Simulation summary

crystal  case  theory  remark  result
a-InGaZnO4 (cooling rate 3 K/ps)  O atom (bonded to 2 In and 2 Zn; 3.80 Å from the defect) at an O vacancy (charge 0; the missing O was bonded to 3 In; nearest metals In at 1.7 Å, In at 2.1 Å, In at 2.4 Å, Ga at 2.9 Å and Ga at 3.5 Å)  r2SCAN  such values missed their lab check; a learned potential made the glass  C_Q(¹⁷O) -1.50 MHz; electric field gradient asymmetry parameter 0.23
a-InGaO (In:Ga = 1:5)  O atom (bonded to 1 In and 2 Ga; 3.10 Å from the defect) at interstitial H (charge -1; as a hydroxyl; nearest metals Ga at 2.3 Å, Ga at 2.4 Å, In at 2.6 Å, Ga at 2.8 Å and Ga at 3.0 Å)  HSE06 on r²SCAN geometries  such values missed their lab check; a learned potential made the glass; metals trap two of the electrons, and in HSE06 such forms are almost never as stable as charge +1  C_Q(¹⁷O) 4.85 MHz